With HSE06, we obtain for a neutral native Mo interstitial in Mo2Se8VW (Pmm2, #25) (24 atoms per supercell, pure elements as reference) (remark: doubtful: it includes the strain energy of another functional's geometry) a defect formation energy of 1.26 eV.
With PBEsol, we obtain for a neutral Sn interstitial in Zr6FeSn2 (P-62m) (27-atom cell, from the pure elements) a defect formation energy of 1.91 eV.
With optB88-vdW, we obtain for a neutral Li interstitial in Cd2Se3TeZn2 (Pm, #6) (32 atoms per supercell, pure elements as reference) (remark: doubtful: it includes the strain energy of another functional's geometry) a defect formation energy of -0.01 eV.
Calculations on neutral Al on the Ti site in Al5Ti2 (I4/mmm, #139) (35-atom supercell, Ti-rich conditions) with TPSS (remark: doubtful: it includes the strain energy of another functional's geometry) yield a defect formation energy of -0.25 eV.
With PET-OMAD-S (machine-learned potential), we obtain for the neutral Nb vacancy (site 2 of 5) in Nb14SnTa (P4/mmm, #123) (32 atoms per supercell, pure elements as reference) a defect formation energy of 2.16 eV.
With r2SCAN, we obtain for a neutral H interstitial in Cl6KRb2Rh (P-3m1, #164) (30 atoms per supercell, pure elements as reference) a defect formation energy of 1.14 eV.
With SevenNet-0 (machine-learned potential), we obtain for the neutral La vacancy (6-fold site) in Au3Ir3La8Rh (R-3m, #166) (30 atoms per supercell, pure elements as reference) a defect formation energy of 3.61 eV.
With PET-OMat-S (machine-learned potential), we obtain for the neutral P vacancy (next to 4 Ga) in AlGa7N6P2 (Pm, #6) (32 atoms per supercell, pure elements as reference) a defect formation energy of 0.83 eV.
With r2SCAN, we obtain for a neutral V vacancy (11-fold site) in HfV6P4 (P-6m2) (33-atom cell, from the pure elements) a defect formation energy of 2.53 eV.
With HSE06, we obtain for the neutral Ge vacancy (next to 2 Ge, 1 Ir and 5 Pt) in Ge4IrPt3 (Pm, #6) (32 atoms per supercell, pure elements as reference) (remark: doubtful: it includes the strain energy of another functional's geometry) a defect formation energy of 1.85 eV.
Calculations on a neutral Sr interstitial in SrSnS3 (Cmcm) (30-atom cell, from the pure elements) with PET-OMAD-S+D3(BJ) (machine-learned potential) yield a defect formation energy of -0.61 eV.
With PBEsol, we obtain for the neutral Zn vacancy in AuGaSrZn2 (I4mm, #107) (25 atoms per supercell, pure elements as reference) a defect formation energy of 0.91 eV.